DFT results

Calculations on C replacing O adjacent to C replacing O in HfO₄Zr (No. 7) (alloy with ordered site occupancies, energetically preferred defect structure taken separately for each charge) with HSE06 (remark: its two charges lie on unlike sites or axes; not checked against measurements) yield a Fermi level above EV at which the stable charge state changes between 0 and -2, for a hydrostatic volume change of -1.5% of 4.077 eV, a Fermi level above EV at which the stable charge state changes between 0 and -2, for a hydrostatic volume change of +1.5% of 4.089 eV, a (0/-2) charge transition level above the VBM at -2% biaxial strain in the (001) plane of 3.740 eV, a (0/-2) charge transition level above the VBM at +2% biaxial strain in the (001) plane of 4.416 eV, a CTL (0/-2) referenced to the valence band edge at -1% strain, uniaxial loading along [100] of 4.036 eV and a CTL (0/-2) referenced to the valence band edge at +1% strain, uniaxial loading along [100] of 4.126 eV.
With HSE06, we obtain for Si replacing B adjacent to Si replacing B in c-AsB (most stable configuration of each charge state) (remark: the pair may not be bound; not checked against measurements) a Fermi level above EV at which the stable charge state changes between +1 and 0, for a hydrostatic volume change of -1.5% of 1.442 eV, a Fermi level above EV at which the stable charge state changes between +1 and 0, for a hydrostatic volume change of +1.5% of 1.472 eV, a defect level (+1/0) above Ev with -2% biaxial strain in the (001) plane, in the energetically preferred orientation of 1.234 eV, a defect level (+1/0) above Ev with +2% biaxial strain in the (001) plane, in the energetically preferred orientation of 1.315 eV, a defect level E(+1/0) − Ev in the most stable orientation, uniaxially stressed along [110] to -1% strain of 1.333 eV and a defect level E(+1/0) − Ev in the most stable orientation, uniaxially stressed along [110] to +1% strain of 1.415 eV.
Calculations on Be on a lattice site adjacent to B on a lattice site in diamond (C) (most stable configuration of each charge state) with HSE06 yield a Fermi level above EV at which the stable charge state changes between 0 and -1, for a hydrostatic volume change of -1.5% of 0.679 eV, a Fermi level above EV at which the stable charge state changes between 0 and -1, for a hydrostatic volume change of +1.5% of 0.700 eV, a defect level (0/-1) above Ev with -2% biaxial strain in the (001) plane, in the energetically preferred orientation of 0.625 eV, a defect level (0/-1) above Ev with +2% biaxial strain in the (001) plane, in the energetically preferred orientation of 0.533 eV, a defect level E(0/-1) − Ev in the most stable orientation, uniaxially stressed along [110] to -1% strain of 0.621 eV and a defect level E(0/-1) − Ev in the most stable orientation, uniaxially stressed along [110] to +1% strain of 0.666 eV.
With HSE06, we obtain for interstitial vanadium adjacent to Au on a lattice site in Si (most stable configuration of each charge state) (remark: the spin is unsure) a Fermi level above EV at which the stable charge state changes between 0 and -1, for a hydrostatic volume change of -1.5% of 0.725 eV, a Fermi level above EV at which the stable charge state changes between 0 and -1, for a hydrostatic volume change of +1.5% of 0.733 eV, a defect level (0/-1) above Ev with -2% biaxial strain in the (001) plane, in the energetically preferred orientation of 0.693 eV, a defect level (0/-1) above Ev with +2% biaxial strain in the (001) plane, in the energetically preferred orientation of 0.613 eV, a defect level E(0/-1) − Ev in the most stable orientation, uniaxially stressed along [110] to -1% strain of 0.652 eV and a defect level E(0/-1) − Ev in the most stable orientation, uniaxially stressed along [110] to +1% strain of 0.703 eV.
Calculations on B on Be's site next to F on O's site in wurtzite BeO (P63mc) (in its lowest form at each charge) with HSE06 (remark: not checked against measurements) yield a Fermi level above EV at which the stable charge state changes between +1 and 0, for a hydrostatic volume change of -1.5% of 6.222 eV, a Fermi level above EV at which the stable charge state changes between +1 and 0, for a hydrostatic volume change of +1.5% of 6.126 eV, a (+1/0) charge transition level above the VBM at -2% biaxial strain in the (001) plane of 6.213 eV, a (+1/0) charge transition level above the VBM at +2% biaxial strain in the (001) plane of 6.014 eV, a defect level E(+1/0) − Ev in the most stable orientation, uniaxially stressed along [100] to -1% strain of 6.156 eV and a defect level E(+1/0) − Ev in the most stable orientation, uniaxially stressed along [100] to +1% strain of 6.094 eV.
With HSE06, we obtain for Re replacing Ga in AsGa (most stable configuration of each charge state) (remark: a doubtful electronic state) a Fermi level above EV at which the stable charge state changes between +1 and 0, for a hydrostatic volume change of -1.5% of 0.269 eV, a Fermi level above EV at which the stable charge state changes between +1 and 0, for a hydrostatic volume change of +1.5% of 0.301 eV, a (+1/0) charge transition level above the VBM at -2% biaxial strain in the (001) plane of 0.197 eV, a (+1/0) charge transition level above the VBM at +2% biaxial strain in the (001) plane of 0.183 eV, a CTL (+1/0) referenced to the valence band edge at -1% strain, uniaxial loading along [110] of 0.224 eV and a CTL (+1/0) referenced to the valence band edge at +1% strain, uniaxial loading along [110] of 0.255 eV.
Calculations on Zr on Y's site next to Zr on Y's site in cubic Y2O3 (Ia-3) (in its lowest form at each charge) with HSE06 (remark: the supercell may bias an open shell's anisotropy; its two charges lie on unlike sites or axes; not checked against measurements) yield a Fermi level above EV at which the stable charge state changes between 0 and -1, for a hydrostatic volume change of -1.5% of 5.488 eV, a Fermi level above EV at which the stable charge state changes between 0 and -1, for a hydrostatic volume change of +1.5% of 5.381 eV, a defect level (0/-1) above Ev with -2% biaxial strain in the (001) plane, in the energetically preferred orientation of 5.490 eV, a defect level (0/-1) above Ev with +2% biaxial strain in the (001) plane, in the energetically preferred orientation of 5.334 eV, a defect level E(0/-1) − Ev in the most stable orientation, uniaxially stressed along [110] to -1% strain of 5.440 eV and a defect level E(0/-1) − Ev in the most stable orientation, uniaxially stressed along [110] to +1% strain of 5.399 eV.
Calculations on Mg on Zr's site next to Ti on Zr's site in monoclinic ZrO2 (P21/c) (in its lowest form at each charge) with HSE06 (remark: not checked against measurements) yield a Fermi level above EV at which the stable charge state changes between 0 and -2, for a hydrostatic volume change of -1.5% of 1.396 eV, a Fermi level above EV at which the stable charge state changes between 0 and -2, for a hydrostatic volume change of +1.5% of 1.368 eV, a (0/-2) charge transition level above the VBM at -2% biaxial strain in the (001) plane of 1.495 eV, a (0/-2) charge transition level above the VBM at +2% biaxial strain in the (001) plane of 1.326 eV, a CTL (0/-2) referenced to the valence band edge at -1% strain, uniaxial loading along [100] of 1.400 eV and a CTL (0/-2) referenced to the valence band edge at +1% strain, uniaxial loading along [100] of 1.358 eV.
With HSE06, we obtain for Y replacing Al adjacent to La replacing Al in α-Al₂O₃ (No. 167) (most stable configuration of each charge state) (remark: the supercell may bias an open shell's anisotropy; not checked against measurements) a Fermi level above EV at which the stable charge state changes between +2 and +1, for a hydrostatic volume change of -1.5% of 0.429 eV, a Fermi level above EV at which the stable charge state changes between +2 and +1, for a hydrostatic volume change of +1.5% of 0.493 eV, a (+2/+1) charge transition level above the VBM at -2% biaxial strain in the (001) plane of 0.448 eV, a (+2/+1) charge transition level above the VBM at +2% biaxial strain in the (001) plane of 0.291 eV, a defect level E(+2/+1) − Ev in the most stable orientation, uniaxially stressed along [100] to -1% strain of 0.481 eV and a defect level E(+2/+1) − Ev in the most stable orientation, uniaxially stressed along [100] to +1% strain of 0.415 eV.
Calculations on interstitial F adjacent to a vacant Ca site in CaF₂ (No. 225) (most stable configuration of each charge state) with HSE06 (remark: the supercell may bias an open shell's anisotropy; not checked against measurements) yield a Fermi level above EV at which the stable charge state changes between 0 and -1, for a hydrostatic volume change of -1.5% of 1.446 eV, a Fermi level above EV at which the stable charge state changes between 0 and -1, for a hydrostatic volume change of +1.5% of 1.396 eV, a defect level (0/-1) above Ev with -2% biaxial strain in the (001) plane, in the energetically preferred orientation of 1.466 eV, a defect level (0/-1) above Ev with +2% biaxial strain in the (001) plane, in the energetically preferred orientation of 1.349 eV, a defect level E(0/-1) − Ev in the most stable orientation, uniaxially stressed along [110] to -1% strain of 1.430 eV and a defect level E(0/-1) − Ev in the most stable orientation, uniaxially stressed along [110] to +1% strain of 1.412 eV.
With HSE06, we obtain for Al on Si's site next to a vacancy of O in ZrSiO4 (I41/amd) (in its lowest form at each charge) (remark: the supercell may bias an open shell's anisotropy; not checked against measurements) a Fermi level above EV at which the stable charge state changes between +1 and 0, for a hydrostatic volume change of -1.5% of 3.907 eV, a Fermi level above EV at which the stable charge state changes between +1 and 0, for a hydrostatic volume change of +1.5% of 3.979 eV, a (+1/0) charge transition level above the VBM at -2% biaxial strain in the (001) plane of 3.846 eV, a (+1/0) charge transition level above the VBM at +2% biaxial strain in the (001) plane of 4.022 eV, a defect level E(+1/0) − Ev in the most stable orientation, uniaxially stressed along [100] to -1% strain of 3.988 eV and a defect level E(+1/0) − Ev in the most stable orientation, uniaxially stressed along [100] to +1% strain of 4.032 eV.
Calculations on interstitial N adjacent to Y replacing Al in AlN (most stable configuration of each charge state) with HSE06 (remark: not checked against measurements) yield a Fermi level above EV at which the stable charge state changes between +1 and 0, for a hydrostatic volume change of -1.5% of 1.792 eV, a Fermi level above EV at which the stable charge state changes between +1 and 0, for a hydrostatic volume change of +1.5% of 1.834 eV, a (+1/0) charge transition level above the VBM at -2% biaxial strain in the (001) plane of 1.994 eV, a (+1/0) charge transition level above the VBM at +2% biaxial strain in the (001) plane of 1.628 eV, a defect level E(+1/0) − Ev in the most stable orientation, uniaxially stressed along [100] to -1% strain of 1.903 eV and a defect level E(+1/0) − Ev in the most stable orientation, uniaxially stressed along [100] to +1% strain of 1.807 eV.
Calculations on B on Si's site next to Si on Hf's site in HfSiO4 (I41/amd) (in its lowest form at each charge) with HSE06 (remark: the pair may not be bound; the supercell may bias an open shell's anisotropy; its two charges lie on unlike sites or axes; not checked against measurements) yield a Fermi level above EV at which the stable charge state changes between -2 and -3, for a hydrostatic volume change of -1.5% of 6.361 eV, a Fermi level above EV at which the stable charge state changes between -2 and -3, for a hydrostatic volume change of +1.5% of 5.993 eV, a (-2/-3) charge transition level above the VBM at -2% biaxial strain in the (001) plane of 6.596 eV, a (-2/-3) charge transition level above the VBM at +2% biaxial strain in the (001) plane of 5.844 eV, a defect level E(-2/-3) − Ev in the most stable orientation, uniaxially stressed along [100] to -1% strain of 6.306 eV and a defect level E(-2/-3) − Ev in the most stable orientation, uniaxially stressed along [100] to +1% strain of 6.122 eV.
With HSE06, we obtain for a vacant Se site adjacent to In replacing Zn in SeZn (most stable configuration of each charge state) (remark: the pair may not be bound; not checked against measurements) a Fermi level above EV at which the stable charge state changes between +3 and +1, for a hydrostatic volume change of -1.5% of 0.322 eV, a Fermi level above EV at which the stable charge state changes between +3 and +1, for a hydrostatic volume change of +1.5% of 0.519 eV, a defect level (+3/+1) above Ev with +2% biaxial strain in the (001) plane, in the energetically preferred orientation of 0.436 eV and a defect level E(+3/+1) − Ev in the most stable orientation, uniaxially stressed along [110] to +1% strain of 0.423 eV.
Calculations on interstitial O adjacent to Hf replacing In in cubic In₂O₃ (most stable configuration of each charge state) with HSE06 (remark: not checked against measurements) yield a Fermi level above EV at which the stable charge state changes between +1 and -1, for a hydrostatic volume change of -1.5% of 2.073 eV, a Fermi level above EV at which the stable charge state changes between +1 and -1, for a hydrostatic volume change of +1.5% of 2.074 eV, a defect level (+1/-1) above Ev with -2% biaxial strain in the (001) plane, in the energetically preferred orientation of 2.075 eV, a defect level (+1/-1) above Ev with +2% biaxial strain in the (001) plane, in the energetically preferred orientation of 2.063 eV, a defect level E(+1/-1) − Ev in the most stable orientation, uniaxially stressed along [110] to -1% strain of 2.064 eV and a defect level E(+1/-1) − Ev in the most stable orientation, uniaxially stressed along [110] to +1% strain of 2.070 eV.
Calculations on a vacant Ga site adjacent to Sn replacing Ga in GaN (most stable configuration of each charge state) with HSE06 (remark: not checked against measurements) yield a Fermi level above EV at which the stable charge state changes between -1 and -2, for a hydrostatic volume change of -1.5% of 1.983 eV, a Fermi level above EV at which the stable charge state changes between -1 and -2, for a hydrostatic volume change of +1.5% of 1.957 eV, a (-1/-2) charge transition level above the VBM at -2% biaxial strain in the (001) plane of 1.991 eV, a (-1/-2) charge transition level above the VBM at +2% biaxial strain in the (001) plane of 1.812 eV, a defect level E(-1/-2) − Ev in the most stable orientation, uniaxially stressed along [100] to -1% strain of 1.948 eV and a defect level E(-1/-2) − Ev in the most stable orientation, uniaxially stressed along [100] to +1% strain of 1.946 eV.
Calculations on F on O's site next to Sc on Hf's site in monoclinic HfO2 (P21/c) (in its lowest form at each charge) with HSE06 (remark: the supercell may bias an open shell's anisotropy; not checked against measurements) yield a Fermi level above EV at which the stable charge state changes between 0 and -1, for a hydrostatic volume change of -1.5% of 5.724 eV, a Fermi level above EV at which the stable charge state changes between 0 and -1, for a hydrostatic volume change of +1.5% of 5.634 eV, a (0/-1) charge transition level above the VBM at -2% biaxial strain in the (001) plane of 5.785 eV, a (0/-1) charge transition level above the VBM at +2% biaxial strain in the (001) plane of 5.576 eV, a CTL (0/-1) referenced to the valence band edge at -1% strain, uniaxial loading along [100] of 5.732 eV and a CTL (0/-1) referenced to the valence band edge at +1% strain, uniaxial loading along [100] of 5.609 eV.
Calculations on Sc replacing Sn in cassiterite (O₂Sn) (most stable configuration of each charge state) with HSE06 (remark: the supercell may bias an open shell's anisotropy; not checked against measurements) yield a Fermi level above EV at which the stable charge state changes between +1 and 0, for a hydrostatic volume change of -1.5% of 0.300 eV, a Fermi level above EV at which the stable charge state changes between +1 and 0, for a hydrostatic volume change of +1.5% of 0.341 eV, a (+1/0) charge transition level above the VBM at -2% biaxial strain in the (001) plane of 0.304 eV, a (+1/0) charge transition level above the VBM at +2% biaxial strain in the (001) plane of 0.355 eV, a CTL (+1/0) referenced to the valence band edge at -1% strain, uniaxial loading along [100] of 0.321 eV and a CTL (+1/0) referenced to the valence band edge at +1% strain, uniaxial loading along [100] of 0.325 eV.
Calculations on Ga replacing Ge adjacent to Ga replacing Ge in argutite (GeO₂) (most stable configuration of each charge state) with HSE06 (remark: the supercell may bias an open shell's anisotropy; not checked against measurements) yield a Fermi level above EV at which the stable charge state changes between 0 and -1, for a hydrostatic volume change of -1.5% of 0.268 eV, a Fermi level above EV at which the stable charge state changes between 0 and -1, for a hydrostatic volume change of +1.5% of 0.303 eV, a (0/-1) charge transition level above the VBM at -2% biaxial strain in the (001) plane of 0.273 eV, a (0/-1) charge transition level above the VBM at +2% biaxial strain in the (001) plane of 0.308 eV, a CTL (0/-1) referenced to the valence band edge at -1% strain, uniaxial loading along [100] of 0.289 eV and a CTL (0/-1) referenced to the valence band edge at +1% strain, uniaxial loading along [100] of 0.294 eV.
Calculations on interstitial Ga adjacent to N replacing O in beta-Ga₂O₃ (No. 12) (most stable configuration of each charge state) with HSE06 (remark: its two charges lie on unlike sites or axes; not checked against measurements) yield a Fermi level above EV at which the stable charge state changes between +2 and 0, for a hydrostatic volume change of -1.5% of 4.189 eV, a (+2/0) charge transition level above the VBM at -2% biaxial strain in the (001) plane of 4.195 eV and a CTL (+2/0) referenced to the valence band edge at -1% strain, uniaxial loading along [100] of 4.128 eV.
Calculations on Pb on Zn's site in wurtzite ZnO (P63mc) (in its lowest form at each charge) with HSE06 (remark: not checked against measurements) yield a Fermi level above EV at which the stable charge state changes between +1 and 0, for a hydrostatic volume change of -1.5% of 1.464 eV, a Fermi level above EV at which the stable charge state changes between +1 and 0, for a hydrostatic volume change of +1.5% of 1.462 eV, a (+1/0) charge transition level above the VBM at -2% biaxial strain in the (001) plane of 1.403 eV, a (+1/0) charge transition level above the VBM at +2% biaxial strain in the (001) plane of 1.510 eV, a CTL (+1/0) referenced to the valence band edge at -1% strain, uniaxial loading along [100] of 1.439 eV and a CTL (+1/0) referenced to the valence band edge at +1% strain, uniaxial loading along [100] of 1.455 eV.
With HSE06, we obtain for a vacancy of Si next to interstitial H in 4H-SiC (P63mc) (in its lowest form at each charge) (remark: the spin is unsure; not checked against measurements) a Fermi level above EV at which the stable charge state changes between 0 and -1, for a hydrostatic volume change of -1.5% of 1.403 eV, a Fermi level above EV at which the stable charge state changes between 0 and -1, for a hydrostatic volume change of +1.5% of 1.447 eV, a (0/-1) charge transition level above the VBM at -2% biaxial strain in the (001) plane of 1.270 eV, a (0/-1) charge transition level above the VBM at +2% biaxial strain in the (001) plane of 1.415 eV, a defect level E(0/-1) − Ev in the most stable orientation, uniaxially stressed along [100] to -1% strain of 1.351 eV and a defect level E(0/-1) − Ev in the most stable orientation, uniaxially stressed along [100] to +1% strain of 1.419 eV.
With HSE06, we obtain for Pb replacing Zn in sphalerite (SZn) (most stable configuration of each charge state) (remark: not checked against measurements) a Fermi level above EV at which the stable charge state changes between +1 and 0, for a hydrostatic volume change of -1.5% of 1.131 eV, a Fermi level above EV at which the stable charge state changes between +1 and 0, for a hydrostatic volume change of +1.5% of 1.102 eV, a (+1/0) charge transition level above the VBM at -2% biaxial strain in the (001) plane of 1.071 eV, a (+1/0) charge transition level above the VBM at +2% biaxial strain in the (001) plane of 1.002 eV, a CTL (+1/0) referenced to the valence band edge at -1% strain, uniaxial loading along [110] of 1.076 eV and a CTL (+1/0) referenced to the valence band edge at +1% strain, uniaxial loading along [110] of 1.084 eV.
With HSE06, we obtain for a zinc divacancy in TeZn (most stable configuration of each charge state) (remark: the pair may not be bound; not checked against measurements) a Fermi level above EV at which the stable charge state changes between -3 and -4, for a hydrostatic volume change of -1.5% of 1.745 eV, a Fermi level above EV at which the stable charge state changes between -3 and -4, for a hydrostatic volume change of +1.5% of 1.727 eV, a defect level (-3/-4) above Ev with -2% biaxial strain in the (001) plane, in the energetically preferred orientation of 1.715 eV, a defect level (-3/-4) above Ev with +2% biaxial strain in the (001) plane, in the energetically preferred orientation of 1.633 eV, a defect level E(-3/-4) − Ev in the most stable orientation, uniaxially stressed along [110] to -1% strain of 1.713 eV and a defect level E(-3/-4) − Ev in the most stable orientation, uniaxially stressed along [110] to +1% strain of 1.719 eV.